Computed values

amorphous In-Ga oxide (In:Ga = 3:1), O atom (bonded to 2 In and 1 Ga at 2.03 to 2.08 Å), defect-free, quenched sample 4 / r2SCAN with semicore states (remark: such values missed their lab check; a learned potential made the glass) / C_Q(¹⁷O) 5.21 MHz
SiO2, recoiling O atom, α-quartz structure, bonded to 2 Si, 180-atom cell at 0 K, kicked about 3° off [000-1], 45° from pointing at a bonded neighbour, on a line that passes 1.2 Å from the Si atom 1.1 Å ahead / r2SCAN molecular dynamics / largest single-atom E_kin excluding the struck atom, following a recoil of 11.9 eV 1.2 eV / largest single-atom E_kin excluding the struck atom, following a recoil of 14.3 eV 1.6 eV / largest single-atom E_kin excluding the struck atom, following a recoil of 17.2 eV 1.8 eV / largest single-atom E_kin excluding the struck atom, following a recoil of 18.8 eV 1.7 eV / largest single-atom E_kin excluding the struck atom, following a recoil of 20.6 eV 1.6 eV
a-SiC:H (42 at.% H, Si40C44H60), reaction Si-H + HF → Si-F + H2 of one molecule with one Si-H bond, one typical site, r(Si–H) = 1.48 Å, CN of attacked Si = 1 H + 3 C, CN of leaving H = 1 Si / transition-state theory on r2SCAN+rVV10 (remark: not checked against measurements; the glass is a bond-switching model; no tunnelling or back reaction) / log₁₀ A (pre-exponential factor A in s⁻¹, with zero-point correction, 900 °C) 12.3
low-density amorphous InGaZnO4 (4.75 g/cm³), Zn atom (bonded to 4 O; 3.20 Å from the defect) at an O vacancy holding one H (charge -1; as H on metal; the missing O was bonded to 1 In and 3 Zn; nearest metals Zn at 1.7 Å, In at 2.0 Å, Zn at 2.3 Å, Zn at 3.1 Å and Zn at 3.2 Å) / LAK on r2SCAN geometries (remark: such values missed their lab check; a learned potential made the glass; it may ionize in a larger cell; metals trap two of the electrons, and in HSE06 such forms are almost never as stable as charge +1) / ⁶⁷Zn quadrupolar coupling constant C_Q 14.0 MHz
rearranged surface-fluorinated m-ZrO2(-111) slab bearing F, with HF adsorbed at an areal density of 4.5 nm⁻², 1.33 nm² slab cell / HSE06//r2SCAN+rVV10 (remark: a rebuilt layer, which a real surface needn't reach) / valence band maximum of the slab's upper half relative to vacuum -9.99 eV / CBM of the slab's upper half vs. vacuum -4.42 eV
the gas-phase dissociative ionization e⁻ + SiClBr2 → SiClBr + Br⁺ + 2 e⁻ / CCSD(T)//ωB97X-D3(BJ) (remark: not checked against measurements) / minimum energy thermochemically required for the reaction at 0 K 13.76 eV
clean (-111) face of HfO2 in the monoclinic phase, N atom (bonded to 2 C, and to Hf of the surface) of intact adsorbed pyridine, at a coverage of 0.76/nm² / HSE06 ΔSCF on r2SCAN+rVV10 geometries (remark: its lab check passed, but had no case like this) / N 1s XPS binding energy referred to the vacuum level of the surface before adsorption and calibrated to a single measured peak 405.41 eV
2-atom Co cluster on TiN(111) capped by 1 ML O occupying the N sites of the following layer, most stable configuration found, no reaction with the surface / r2SCAN+rVV10 (remark: this method missed its lab check; its magnetic state differs between methods; an idealized termination; the reference is hcp Co, though this method puts fcc lower) / formation energy per metal atom (reference: bulk metal) 2.21 eV
Si32P4O74 model of phosphosilicate glass with one phosphorus atom per eight silicon atoms, reaction P-O + H2 → P-H + H-O of one molecule with one P-O bond, at one 1.55 Å bond between the attacked P (bonded to 4 O) and the leaving O (bonded to 1 P and 1 Si, bond angle 147°), selected for its low transition state / r2SCAN+rVV10 (remark: this method missed its lab check on reaction energies; the glass is a bond-switching model) / ΔG_rxn (25 °C, each gas at 1 bar) 1.23 eV / ΔG_rxn (400 °C, each gas at 1 bar) 1.71 eV / ΔG_rxn (900 °C, each gas at 1 bar) 2.36 eV
wurtzite GaN with Ge on 6.25% of the cation sites and compensating vacancies on 2.08% of the cation sites, stress-free, one quasi-random Ga44Ge3N48 cell / DFT-LDA (remark: not checked against measurements) / thickness coupling coefficient kt² 1.8 %
SiClCH3 adsorbate on IrSi(011) with Si termination, indexed with axes b < a < c / optB88-vdW//rev-vdW-DF2 (remark: the same calculation in rev-vdW-DF2 missed its lab check; some starts fell apart, so it may be short-lived) / ΔE_f [CH4(g)/SiH4(g)/HCl(g)/H2(g) reference] -2.21 eV
Hf(OiPr)4 adsorbed on Ru(0001), with a full layer of H in fcc hollows, non-dissociative adsorption, θ = 0.63 nm⁻² / r2SCAN+rVV10 / shortest nonbonded Hf···H distance between adsorbate Hf and surface H 2.90 Å / largest Δr(Hf–O) upon adsorption 0.021 Å
Ir(111) slab, initially bare, with F surface coverage of 3.9 atoms per square nanometre, reaction HF(g) → F(surface) + 1/2 H2(g), 0.76 nm² slab cell / rev-vdW-DF2//r2SCAN+rVV10 (remark: r2SCAN+rVV10 missed its lab check) / mean energy of reaction for building up this coverage from zero 0.27 eV
IrF(OH) + F⁺ + 2e⁻ channel in the electron ionization of gas-phase IrF2(OH) / PBE0-D3(BJ)//ωB97X-D3(BJ) (remark: not checked against measurements) / minimum energy thermochemically required for the reaction at 0 K 20.87 eV
4H-SiC (P63mc) doped with bismuth to 3.0×10²¹ cm⁻³ (6.25% of the carbon sites), neutral dopants periodically arranged on hexagonal sites (4 Si neighbors, symmetry 3m), undoped lattice constants from r2SCAN, SOC omitted / LAK on r2SCAN geometries (remark: not checked against measurements; another form is close in energy, and other methods may prefer it; one dopant per cell can't show mixed charge states) / host-band free-carrier density normalised to the dopant density 0.00
dimolybdenum nitride (#141), tungsten at the molybdenum position, chemical-potential range limited by precipitation of the pure elements or by vacancies forming spontaneously, without other compounds as competing phases / optB86b-vdW on r2SCAN geometries (remark: not checked against measurements; the host's order may not be its lowest; the perfect host can distort, which makes this less sure; may not be converged with the cell's size) / W impurity formation energy in the Mo-rich limit, referenced to bulk W -0.44 eV / W impurity formation energy in the N-rich limit, referenced to bulk W -0.69 eV
the gas-phase reaction W(OiPr)6 → W(OH)(OiPr)5 + propene / PBE0-D3(BJ) / magnitude of the imaginary vibrational frequency at the first-order saddle point 876 cm-1 / transition-state C-H bond length (bond being broken) 1.194 Å / transition-state O-C bond length (bond being broken) 2.367 Å / length of the incipient O-H bond at the first-order saddle point 1.621 Å
interstitial Ru in amorphous TiO2, most stable site in each amorphous cell, cell-averaged / r2SCAN+rVV10 on r2SCAN geometries (remark: not checked against measurements; a learned potential made the glass; a charge between them is left out, as it didn't stay on the guest) / transition level (2+/0) above E_v 2.62 eV
Si (Fd-3m), in shear on (110) along [1-10], other stresses relaxed / r²SCAN / volumetric strain at a shear strain of 42% -7.5 %
reaction Mo((CH3)3CN)2Cl2(g) + 3/4 (CH3)2NNH2(g) → Mo(s) + 5/2 CH3C(CH3)NH(g) + 3/4 CH3NCH2(g) + 1/4 CH3CN(g) + 2 HCl(g) / optB88-vdW//rev-vdW-DF2 (remark: this method missed its lab check, putting depositions too far uphill) / ΔE_elec of reaction 3.31 eV / Gibbs free energy of reaction at 200 °C and 1 bar partial pressure of each gas 0.03 eV / Gibbs free energy of reaction at 300 °C and 1 bar partial pressure of each gas -0.57 eV / Gibbs free energy of reaction at 400 °C and 1 bar partial pressure of each gas -1.17 eV
In-substituted 3C-SiC (F-43m, 1.56% of the C sublattice, dopant concentration 7.6×10²⁰ cm⁻³), without spin-orbit coupling, periodic arrangement of neutral dopant atoms, undoped bulk r2SCAN cell dimensions / LAK on r2SCAN geometries (remark: not checked against measurements) / energy shift on doping of the lowest component of the split valence band maximum in the majority-spin channel -0.116 eV / majority-spin spectral weight of the lowest VBM sublevel 88 % / energy shift on doping of the second-lowest component of the split valence band maximum in the majority-spin channel 1.610 eV / spectral weight of the second-lowest VBM-derived level (majority spin) 8 %
hydrogen interstitial defect in amorphous In-Ga-Zn oxide of metal composition In:Ga:Zn = 3:1:2, -1 charge state, H–In and H–Zn bond lengths 1.82 and 1.98 Å, shortest H···O distance 2.65 Å / r²SCAN (remark: a learned potential made the glass; this method's wavenumbers just missed their lab check) / highest-frequency H vibrational mode (harmonic) 1530 cm-1 / QTAIM charge of H -0.43 e
gas-phase dissociative ionization e⁻ + AlMe2(vinyl) → AlMe(vinyl)⁺ + CH3 + 2 e⁻ / CCSD(T)//ωB97X-D3(BJ) (remark: not checked against measurements) / minimum energy thermochemically required for the reaction at 0 K 9.80 eV
amorphous In-Ga-Zn oxide (In:Ga:Zn = 3:1:1), In atom (neighbours O at 2.04, 2.11, 2.12, 2.13 and 2.46 Å; nearest metal In at 3.33 Å; 2.45 Å from the defect) at an O vacancy (charge +1; the missing O was bonded to 2 In, 1 Ga and 1 Zn; nearest metals Ga at 1.9 Å, In at 2.4 Å, In at 2.5 Å, Zn at 2.5 Å and In at 3.6 Å) / LAK on r2SCAN geometries (remark: not checked against measurements; a learned potential made the glass; it may ionize in a larger cell; the isotropic part lacks core polarization; this form is never the stable one in HSE06) / isotropic hyperfine interaction with the indium-115 nucleus 150 MHz / ¹¹⁵In A-tensor principal value (smallest by absolute value) 148 MHz / ¹¹⁵In A-tensor principal value (middle by absolute value) 149 MHz / principal ¹¹⁵In hyperfine coupling constant of greatest magnitude 154 MHz
lone aluminum atom on a free-standing one-layer 1T-PtSe2 membrane with two Se vacancies, one in each face and as near each other as possible, at the saddle point for penetration through the sheet / r2SCAN+rVV10 / atom–sheet distance, measured from the sheet's mid-plane 0.00 Å / Bader effective charge of Al, positive for electron loss 1.95 e / Al magnetic moment (Hirshfeld) 0.01 Bohr magnetons / total spin moment M_tot 1 Bohr magnetons / distance of closest approach between Al and Pt atoms 2.27 Å / ΔE_def(sheet) 1.47 eV
the gas-phase reaction Zr(OiPr)4 + HF → ZrF(OiPr)3 + iPrOH / transition-state theory on r2SCAN-D4//PBE0-D3(BJ) (remark: not checked against measurements; the saddle lies below the separated products; the reactants first form a complex; the barrier from the reactants' complex may be much higher) / log10 of the pseudo-first-order rate constant in s⁻¹ at 100 Pa of co-reactant and 300 °C 6.4 / log10 of the pseudo-first-order rate constant in s⁻¹ at 100 Pa of co-reactant and 400 °C 5.7
gas-phase reaction Sn(NMe2)3(OiPr) → Sn(NMe2)3 + OiPr / r2SCAN-D4//PBE0-D3(BJ) (remark: not checked against measurements) / bond dissociation enthalpy (BDE) at 298 K 266.7 kJ mol⁻¹
ordered Hf0.5Zr0.5O2 (#7), hydrogen diffusing interstitially, an ordered alloy, path: the lowest for long-range travel within one plane, charge +1 / r²SCAN (remark: a rival form or path lies close; not checked against measurements) / activation volume for migration (positive when the barrier increases with pressure) 0.6 Å^3 / slope of migration energy vs. tensile biaxial strain in the (001) plane -44 meV/% / slope of the hopping barrier versus tensile strain for uniaxial loading along [100] -21 meV/%
reaction Al(acac)* → Al* + acac* on Al/Rh-terminated RhAl(110), acac: acetylacetonate / rev-vdW-DF2 (remark: this method puts whole depositions too far uphill) / ΔE_r (each adsorbed species calculated separately) 1.45 eV
gaseous TaF(OH)⁻, triplet, anion of: fluoro(hydroxo)tantalum / ωB97X-D3(BJ) (remark: a ground state's spin is unsure) / E_ZPE 0.364 eV / smallest harmonic wavenumber 52 cm-1 / ω_max (harmonic) 4072 cm-1
perovskite-phase SrTiO3, (111) film clamped to the lattice of SrMoO3, space group Cc, pseudocubic axes a ≤ b ≤ c, single domain at 0 K and fixed strain / r2SCAN+rVV10 with PBEsol's Born charges and ε∞ (remark: this method missed its lab check; functionals disagree over twofold along one direction; functionals give different space groups; the cell is polar, so this may be a frozen ferroelectric's response; omits the quantum motion that keeps real SrTiO3 non-polar) / lowest principal static dielectric constant 80.5 / principal static dielectric constant ε_2 (ε_1 ≤ ε_2 ≤ ε_3) 121 / static dielectric constant κ along the highest-permittivity principal axis 299
conversion of Ta(NH2)Br* to Ta(HBr)(NH)* on N-terminated ε-TaN(10-11) / harmonic transition-state theory on r2SCAN+rVV10//rev-vdW-DF2 (remark: the same calculation in rev-vdW-DF2 missed its lab check on barriers; only an estimate, as no saddle converged) / log10 of the forward rate constant in s⁻¹ at 200 °C -14.8 / log10 of the forward rate constant in s⁻¹ at 300 °C -9.7 / log10 of the forward rate constant in s⁻¹ at 400 °C -6.1 / log10 k_b(300 °C) in s⁻¹, backward reaction 8.7